First-principles data

formula  space group  system  functional  remark  result
the reaction Co(iPr-amd)2* → Co(CH3CH(CH3)NC(CH3)NC(CH3)CH3)(iPr-amd)* + H* on Co/Si-terminated CoSi(100)  -  iPr-amd: N,N'-diisopropylacetamidinate  optB88-vdW//rev-vdW-DF2  the same calculation in rev-vdW-DF2 missed its lab check; close to its periodic image, so may depend on the cell's size  activation barrier from the adsorbed reactant 0.83 eV
silicon-rich hydrogenated amorphous silicon nitride (SiN:H) with 13% H (modelled as Si52N56H16)  -  reaction Si-N + NH3 → Si-NH2 + H-N of one molecule with one Si-N bond, at one 1.83 Å bond picked for a low product, with the attacked Si bonded to 3 N and 1 Si, and the leaving N to 3 Si at angles of 114° and 125° to the bond, in the product  r2SCAN+rVV10  the glass is a bond-switching model  distance from the attacked Si to the leaving N 3.03 Å; distance from the attacked Si to the molecule's N 1.71 Å; distance from the molecule's N to the transferred H 3.38 Å; distance from the leaving N to the transferred H 1.03 Å
indium zinc oxide (amorphous, 1 In per 3 Zn)  -  Zn atom (bonded to 4 O; 2.81 Å from the defect) at an O vacancy (charge +2; the missing O was bonded to 3 In and 1 Zn; nearest metals In at 2.0 Å, In at 2.2 Å, In at 2.6 Å, Zn at 2.8 Å and Zn at 2.9 Å)  LAK on r2SCAN geometries  such values missed their lab check; a learned potential made the glass; includes a lasting rearrangement of the glass  quadrupole coupling C_Q of ⁶⁷Zn 13.1 MHz
hexagonal La2O3  P-3m1  Y migration by the vacancy mechanism, path: the lowest for long-range travel within one plane, on La's site, paired with a vacancy of La, charge -3  r2SCAN  an unconfirmed saddle; not checked against measurements  migration barrier 1.92 eV
bare Ir(111)  -  surface Ir atom (bonded to 9 Ir, and to 2 C of the adsorbate; 0.1 Å above the adsorbate-free surface's top heavy atom) beside intact adsorbed C2H2, coverage 0.98 per nm²  RPBE ΔSCF on r2SCAN+rVV10 geometries  -  core-level Ir 4f7/2 binding energy (from the Fermi level, calibrated to one measured line) 60.63 eV; core-level Ir 4f7/2 binding-energy shift (relative to the substrate's own line) -0.17 eV
Si(111), with one H on each top Si atom  -  etch step (*Si)2SiF2 + HCl(g) → (*Si)SiClF2 + *SiH (HCl breaking the Si-Si back bond; once the site has reacted with 1 HF), 1.15 nm² cell  transition-state theory on rev-vdW-DF2//r2SCAN+rVV10  r2SCAN+rVV10 missed its lab check on barriers  log10 of the rate of crossing the barrier in s⁻¹ (from the gas at 1 Torr, per free site, 25 °C) -16.7; log10 of the rate of crossing the barrier in s⁻¹ (from the gas at 1 Torr, per free site, 250 °C) -8.4; log10 of the rate of crossing the barrier in s⁻¹ (from the gas at 1 Torr, per free site, 600 °C) -3.9; log10 of the rate constant of crossing the barrier in s⁻¹ (from the adsorbed state, 25 °C) -10.4; log10 of the rate constant of crossing the barrier in s⁻¹ (from the adsorbed state, 250 °C) -1.0
aqueous cleavage of the Si-O bond of Si(CH=CH2)(OH)2-OSiH3 (a cluster model of a low-k film or a silane's monolayer) by HF with H3O⁺  -  explicit solvation by 3 extra waters, 1 molar etchant in preassociated form, associative channel  PBE0-D3(BJ)/SMD//B3LYP-D4  this method missed its lab check  Gibbs energy barrier at 25 °C (largest rise from the reactants or any minimum reached first) 66.7 kJ/mol; log10 of the Eyring rate per bond in s⁻¹ (25 °C, 1 mol/L of preassociated etchant) 1.1
interstitial fluorine in amorphous indium gallium oxide (In:Ga = 3:1)  -  site where it relaxes to a fluoride ion in charge state -1, F coordinated to two In atoms at 2.20 and 2.24 Å, E$_{F}$ at the CBM, relative to ½F$_{2}$  r2SCAN  a learned potential made the glass; not checked against measurements; one site in one model  formation energy (charge -1) -3.03 eV
bare SrO-terminated tetragonal SrTiO$_{3}$(001)  -  etch step *OH + *OH → *O + H2O(g) (H2O forming from OH and a neighbouring OH; once the site has reacted with 2 HCl), surface unit cell of 1.21 nm²  ωB97M-V//r2SCAN+rVV10  not checked against measurements; a higher saddle may lie on the way; the initial surface may have a lower form; the saddle covers only a later part of the step  activation barrier 0.51 eV; overall barrier (largest rise from any state to a later one, desorption included) 1.50 eV
monoclinic (P21/c) ZrO2  -  clamped to the polar phase's (001) plane at +2% biaxial strain, in its own lowest orientation  LDA  not checked against measurements  mean static permittivity (at fixed strain) 19.3; static permittivity normal to the film (at fixed strain, with its long axis in the film's plane and its twofold axis in the film's plane) 22.0; mean optical permittivity 5.27; lowest principal static permittivity (at fixed strain) 16.2; middle principal static permittivity (at fixed strain) 19.6; highest principal static permittivity (at fixed strain) 22.0
clean Co(0001) surface  -  reaction MoO2Cl2 → MoOCl2* + O*, A = 0.84 nm², P = 10 Pa  transition-state theory on rev-vdW-DF2//r2SCAN+rVV10  this method missed its lab check on sticking probabilities; with estimated vibrations  log10 of the rate constant of the reaction from the adsorbed state in s⁻¹ (250 °C) 5.5
BHOC(CH$_{3}$)(CHC(CH$_{3}$)(O))(ads) → BOC(CH$_{3}$)(CHC(CH$_{3}$)(O))(ads) + H(ads) on Ni(111)  -  -  harmonic transition-state theory on RPBE//rev-vdW-DF2  -  log10 of the forward rate constant in s⁻¹ (200 °C) 11.6; log10 of the forward rate constant in s⁻¹ (300 °C) 12.1; log10 of the forward rate constant in s⁻¹ (400 °C) 12.4; log10 of the backward rate constant in s⁻¹ (300 °C, per site at unit coverages) 10.7